{"compound": "Sr2Pb2BiAs2Cl3", "space_group": "Cm", "method": "DFT (PBE)", "remark": "doubtful: the cell and its end members may not have kept one structure", "energy of mixing from Sr2Pb2As3Cl3 and Sr2Pb2Bi3Cl3 in the Cm structure [meV/atom]": -0.461}